DFT (r2SCAN) run on CaInN(10-10) surface [P6_3mc, #186], same facet, different termination (remark: may be polar) finished: γ_surf = 1.2 J/m^2
DFT (r2SCAN) run on Na2Ti6C3O6(001) surface [C2/m, #12] finished: γ_surf = 0.8 J/m^2
DFT (r2SCAN) run on BaLaPd4GeSi3(001) surface [P4/mmm, #123] finished: γ_surf = 0.8 J/m^2
DFT (r2SCAN) run on Ni2GaSi2(110) surface [I4/mmm, #139], spin-paired calculation finished: γ_surf = 0.6 J/m^2
DFT (r2SCAN) run on OsSi2P4(1-11) surface [P1, #1] finished: γ_surf = 1.3 J/m^2
r²SCAN+rVV10 run on (SF6)(F2) [C2/m, #12], (11-2) slab finished: γ_surf = 0.1 J/m^2
DFT (r2SCAN) run on ordered Mg0.5Cd0.5As2(101) surface [F222, #22] (remark: perhaps lowered by a distortion) finished: γ_surf = 0.7 J/m^2
r²SCAN+rVV10 run on RuIrSbTeS2(100) surface [P2_1, #4] finished: γ_surf = 1.4 J/m^2
DFT (r2SCAN) run on Sr3CuZn2Si3(001) surface [Cmcm, #63] finished: γ_surf = 1.1 J/m^2
DFT (r2SCAN) run on spinel CuInSnS4(101) surface [Imma, #74] finished: γ_surf = 0.5 J/m^2
r²SCAN+rVV10 run on LiY2AgTe4(110) surface [P-4, #81] finished: γ_surf = 0.6 J/m^2
DFT (r2SCAN) run on ScPt5Ge(001) surface [P4/mmm, #123] finished: γ_surf = 1.6 J/m^2
DFT (r2SCAN) run on FeW7Se16(0001) surface [P-6m2, #187] finished: γ_surf = 0.0 J/m^2
DFT (r2SCAN) run on Na6Th7GeF30 [R-3], (4-1-32) surface (remark: perhaps lowered by a distortion) finished: γ_surf = 0.6 J/m^2
DFT (r2SCAN) run on Rh3Zn4(3-2-12) surface [R-3, #148] finished: γ_surf = 1.8 J/m^2
r²SCAN+rVV10 run on NaTaTe2 [P63/mmc], (10-13) surface (remark: may be polar) finished: γ_surf = 0.6 J/m^2